1. P4/nmm NaMgAs (101)/Pm3̄m SrTiO₃ (100) interface, coincidence cell 2: r2SCAN+rVV10 ideal work of separation (W_sep) 1.34 J m⁻², d_min (film–substrate) 2.10 Å, interface dipole (ID) -0.778 eV
2. F4̄3m LiZnP (110)/I4̄2d CuInSe₂ (110) interface: r2SCAN+rVV10 ideal work of separation (W_sep) 1.28 J m⁻², d_min (film–substrate) 2.27 Å, interface dipole (ID) -0.779 eV
3. I4/mmm In (101)/Pmn2₁ AgCu₂PS₄ (010) interface: r2SCAN+rVV10 (remark: this method failed a lab check: work of separation) ideal work of separation (W_sep) 0.446 J m⁻²
4. Fm-3m GeTe(100) on Pnnm In4Se3(010): r2SCAN+rVV10 ideal work of separation (W_sep) 0.344 J m⁻², d_min (film–substrate) 2.86 Å, interface dipole (ID) -0.0530 eV
5. Pm3̄m SrHg (110)/Im3̄m W (110) interface: r2SCAN+rVV10 ideal work of separation (W_sep) 2.28 J m⁻², d_min (film–substrate) 2.86 Å, Φ(SrHg) − Φ(W) -2.04 eV
6. Fd3̄m LaPt₂ (110)/F4̄3m ZnSe (110) interface: r2SCAN+rVV10 (remark: this method failed a lab check: work of separation) ideal work of separation (W_sep) 1.58 J m⁻²
7. Pbcn Mo₂C (101)/Fm3̄m Pd (110) interface: r2SCAN+rVV10 ideal work of separation (W_sep) 4.70 J m⁻², d_min (film–substrate) 2.11 Å, Φ(Mo₂C) − Φ(Pd) -0.797 eV
8. P2₁/c MoO₂ (100)/I4₁md TaP (101) interface: r2SCAN+rVV10 ideal work of separation (W_sep) 1.82 J m⁻², d_min (film–substrate) 1.67 Å, Φ(MoO₂) − Φ(TaP) -0.356 eV